Calculated properties

ωB97X-D3(BJ) gives the gas-phase oxidative addition Ru(CH2CHCHCH2)(CO)2 + H2 → RuH2(CH2CHCHCH2)(CO)2 (remark: a species has a lower, rearranged form) a ΔS$_{r}$(T = 298 K, P = 1 bar) of -116.3 J/(mol K) and a ZPE contribution to the enthalpy of reaction of 16.5 kJ mol⁻¹.
RPBE predicts that SiC [F-43m] (in tension along [110], other stresses relaxed) (remark: the same calculation in r2SCAN missed its lab check) has a tensile σ$_{ideal}$ (first true-stress peak) of 50.9 GPa.
DFT-r2SCAN predicts that substitutional carbon on the oxygen site (C$_{O}$) in monoclinic HfO$_{2}$ (charge +4, at a 3-fold site of O, C1 symmetry, local vibrational mode: the 3rd highest of 3) (remark: its lab check passed, but had no case like this; may lie within the host's longitudinal optical band) has a harmonic vibrational frequency of 858 1/cm and a harmonic frequency with ¹³C substituted for ¹²C at the defect C atom of 854 1/cm.
scalar-relativistic r2SCAN predicts that an isolated pair of neutral N and Ti atoms (lowest electronic state found) has an energy of the second-lowest electron configuration found relative to the lowest at r = 0.1 Å of 0.23 eV, an energy of the second-lowest electron configuration found relative to the lowest at r = 0.125 Å of 0.55 eV, an energy of the second-lowest electron configuration found relative to the lowest at r = 0.15 Å of 0.96 eV, an energy of the second-lowest electron configuration found relative to the lowest at r = 0.4 Å of 0.99 eV, an energy of the second-lowest electron configuration found relative to the lowest at r = 0.45 Å of 0.05 eV and an energy of the second-lowest electron configuration found relative to the lowest at r = 0.5 Å of 0.76 eV.
PBE0-D3(BJ)//ωB97X-D3(BJ) gives the formation of the SO$_{2}$⁺/OH⁻ ion pair in electron collisions with free SO$_{2}$(OH) molecules (remark: not checked against measurements) a thermodynamic energy threshold E$_{thr}$ at 0 K of 11.99 eV.
B2GP-PLYP-D3(BJ)//ωB97X-D3(BJ) predicts that the gas-phase dissociative ionization e⁻ + Zr(MeCp)2Me(OMe) → Zr(MeCp)Me(OMe)⁺ + MeCp + 2 e⁻ (remark: not checked against measurements) has a thermodynamic energy threshold E$_{thr}$ at 0 K of 9.84 eV.
binary-encounter-Bethe (BEB) theory on Hartree-Fock orbitals with an ωB97M-V threshold predicts that gaseous V(O)H3 (name: trihydridooxovanadium) (remark: not checked against measurements; Hartree-Fock's electronic state may differ from DFT's) has a total cross section for ionization by electron impact at 12 eV of 0.000418 Å², a total cross section for ionization by electron impact at 15 eV of 0.565 Å², a total cross section for ionization by electron impact at 20 eV of 2.03 Å², a total cross section for ionization by electron impact at 30 eV of 3.97 Å², a total cross section for ionization by electron impact at 50 eV of 5.52 Å² and a total cross section for ionization by electron impact at 70 eV of 5.93 Å².
HISS predicts that a single Cl-for-O substitution in an amorphous oxide with cation composition In:Ga:Zn = 4:1:1 (on the oxygen site formerly bound to gallium at 2.00 Å, zinc at 2.07 Å and indium at 2.27 and 2.30 Å) (remark: a learned potential made the glass; not checked against measurements; one site in one model; includes a lasting rearrangement of the glass) has a reaction energy ΔE for V_O (charge +2) + ½Cl$_{2}$ → filled site (charge +1) with E$_{F}$ at the conduction band minimum (negative if favourable) of -1.54 eV.
transition-state theory on rev-vdW-DF2//r2SCAN+rVV10 predicts that the reaction Si-H* + MoOCl4 → Si-MoOCl3* + HCl (ligand exchange on a hydrogen-ended surface) on H-terminated Si(100)-(2×1) with one H per dimer atom (slab model with a 1.18 nm² lateral cell) (remark: not checked against measurements; a higher saddle may lie on the way; a more strongly bound state lies off this path; the path was followed in a higher electronic state) has a log10(k/s⁻¹) from the adsorbed state at 100 °C of -1.1, a log10(k/s⁻¹) from the adsorbed state at 200 °C of 1.7, a log10(k/s⁻¹) from the adsorbed state at 300 °C of 3.6 and a log10(k/s⁻¹) from the adsorbed state at 400 °C of 4.9.
r2SCAN on r2SCAN+rVV10 geometries predicts that one NO molecule in densified amorphous SiO2 (at one cell's lowest site, centred 2.85 Å from the nearest atom of the undisturbed glass, closest contact N to O 2.70 Å) (remark: not checked against measurements; the glass is a bond-switching model; the search can miss sites where the gas takes an electron or reacts) has a solution energy (relative to the free gas, negative if bound) of -0.04 eV.
ωB97X-D3(BJ) predicts that gaseous SbCl2(NCO) (name: dichloro(isocyanato)antimony) has a zero-point energy E$_{ZP}$ of 0.431 eV, a lowest harmonic vibrational wavenumber of 21 1/cm and a highest normal-mode frequency (harmonic) of 2321 1/cm.
ωB97M-V//ωB97X-D3(BJ) predicts that the gas-phase dissociation TiClI⁺ → TiCl + I⁺ (remark: not checked against measurements; includes a large, rough spin-orbit shift) has a 0 K dissociation energy of 5.76 eV.